DFT results

According to MS2, chromium nitride (P-6m2, hexagonal) (keeping the MoN lattice) has a magnetization M of 1.38 μB/atom. At the TASK level, DyAlO3 (R-3c) shows a magnetization M of 1.00 μB/atom. At the r2SCAN meta-GGA level, Y2Au2In (Cmmm) shows a D(E) averaged from about 0.2 eV below to about 0.2 eV above E_F of 0.560 states/eV per atom. At the PET-OMat-S (machine-learned potential) level, C1 Pd1 V2 (R3m, rhombohedral) shows an average volume per atom of 12.0 Å3/atom.